First-principles data

Al2SiO5 (Cmcm, #63), (001) facet, 4.5 Å film by HSE06@PBE → EA 2.05 eV
HfNBr (Pmmn), sheet, 1 layer by optB88-vdW → EA 4.08 eV
InAlP2 (P-4m2), (100) surface, 18.0 Å film by r2SCAN+D3(BJ) → EA 4.16 eV
ZnCd2SeTe2 (Imm2, #44), (010) facet, 6.5 Å film by PBE0@PBE → EA 3.27 eV